Simulation summary

At the HSE06 hybrid DFT level, an O atom occupying an As lattice site in As4Be2SiSn (I-4) shows an E(1+/0) - E_VBM of 0.33 eV, a donor ionization energy (1+/0) of 0.98 eV, an acceptor ionization energy (0/1-) of 0.64 eV and an E_CBM - E(0/1-) of 0.68 eV.
At the r2SCAN with spin–orbit coupling level, F8Gd2Pb (C2/m) shows a magnetocrystalline anisotropy K of 0.16 MJ/m³ and a magnetocrystalline energy of 0.078 meV per magnetic atom.
According to r2SCAN with spin–orbit coupling, free carriers (electrons) in Co2Nb4PdSe12 (C2/m) (remark: The undoped crystal's own electrons and holes change the coefficient by 10 μV/K or more up to 10²⁰ per cm³ at 300 K, up to 10²⁰ at 600 K and up to 10²⁰ at 900 K, and the second set's often at heavier doping and lower temperature too. Those values hang on the overlap, and on giving electrons and holes the same relaxation time. r2SCAN can close a real gap) has a thermoelectric power (TEP) at 600 K with doping of 1e+18 per cubic centimetre of -18 μV K⁻¹, a thermoelectric power (TEP) at 600 K with doping of 1e+19 per cubic centimetre of -18 μV K⁻¹ and a thermoelectric power (TEP) at 600 K with doping of 1e+20 per cubic centimetre of -20 μV K⁻¹.
According to HSE06 with spin–orbit coupling, SiAs4Te7 (P-3m1) has an undoped Seebeck coefficient at 300 K of -9 μV K⁻¹ and an undoped Seebeck coefficient at 600 K of -51 μV K⁻¹.
According to r2SCAN meta-GGA, Cu2CdGeSe3S (Cm) has a Ge rms displacement from equilibrium along a, ⟨u_a²⟩^(1/2), at 298 K of 0.095 Å, a √⟨u_b²⟩ of Ge at 298 K of 0.094 Å, an rms thermal displacement of Ge atoms parallel to c at 298 K of 0.092 Å, a Se rms displacement from equilibrium along a, ⟨u_a²⟩^(1/2), at 298 K of 0.106 Å, a √⟨u_b²⟩ of Se at 298 K of 0.101 Å and an rms thermal displacement of Se atoms parallel to c at 298 K of 0.106 Å.
At the r2SCAN+rVV10 level, I4/m Ti5Te4(100) on I-43d Sc4C3(110) shows an interface dipole (ID) of 0.52 eV.
According to r2SCAN with HSE06's shift, non-crystalline Sb11Se89 has a computed Eg (Tauc) of 1.573 eV and a RI at 1550 nm of 2.691.
According to HSE06 with spin–orbit coupling, tritin tetraoxide (Sn3O4) (Pbam) has a thermopower S (undoped, b direction, 900 K) of 7 μV K⁻¹.
At the r2SCAN meta-GGA level, Au8HfZn2 (C2/m) shows an EFG asymmetry (Hf) of 0.27.
At the r2SCAN meta-GGA level, BaGa2Pt (Cmcm) shows a main component Vzz of the EFG tensor at Pt of 17.7 ×10²¹ V/m² and an EFG asymmetry (Pt) of 0.24.
At the r2SCAN with HSE06 band edges level, a Fe atom occupying an In lattice site in orthorhombic perovskite praseodymium indate (growth conditions giving the lowest defect formation energy) shows a ΔEf(q = +1) with the Fermi energy at the VBM of -1.03 eV.
At the r2SCAN meta-GGA level, U2N2Te (I4/mmm) shows a mean Bader charge on uranium atoms of 2.10 e, a mean Bader charge on nitrogen atoms of -1.54 e and a mean Bader charge on tellurium atoms of -1.12 e.
At the r2SCAN with HSE06's shift level, amorphous Sb27Se38Te35 shows a computed Eg (Tauc) of 1.055 eV and a RI at 1550 nm of 3.637.
According to r2SCAN with HSE06 band edges, a Cl atom occupying an O lattice site in N2O3Ti3 (Cm) (2a site (0.91, 0, 0.56), in equilibrium with the host's decomposition products) (remark: further charges may be stable) has a ΔEf(q = +1) with the Fermi energy at the VBM of -0.49 eV.
At the HSE06 with spin–orbit coupling level, holes in gamma-In2Se3 (P61) shows a thermoelectric power (TEP) at 900 K with doping of 1e+18 per cubic centimetre of 713 μV K⁻¹, a thermoelectric power (TEP) at 900 K with doping of 1e+19 per cubic centimetre of 515 μV K⁻¹, a thermoelectric power (TEP) at 900 K with doping of 1e+20 per cubic centimetre of 319 μV K⁻¹ and a thermoelectric power (TEP) at 900 K with doping of 1e+21 per cubic centimetre of 134 μV K⁻¹.
At the r2SCAN+rVV10 and r2SCAN level, Ag2Ga2Te3S (C2) shows a m* (hole polaron) of 0.34 m₀.